r2SCAN+rVV10 gives an Al atom (bonded to O and 2 C, and to O of the surface) of intact adsorbed AlMe2(OiPr) on dried a-SiO2 with strained, exposed Si atoms and 1.4 free OH groups per nm² (coverage 0.69 per nm²) (remark: one small patch, and a learned potential made the glass; the surface is metastable, as it has a lower form; at best metastable, as a reacted form is lower) a bond length Al-O of 1.88 Å, a shortest bond length Al-C of 1.94 Å, a longest bond length Al-C of 1.95 Å, a bond length Al-O (to the surface) of 1.93 Å and a height above the adsorbate-free surface's top heavy atom of 0.3 Å.
r2SCAN+rVV10 predicts that a surface Al atom (bonded to 3 O, and to C of the adsorbate; 0.3 Å above the adsorbate-free surface's top heavy atom) beside intact adsorbed benzene on bare (0001) surface of α-Al2O3 (coverage 0.73 per nm²) has a bond length Al-O of 1.71 Å and a bond length Al-C (to the adsorbate) of 2.28 Å.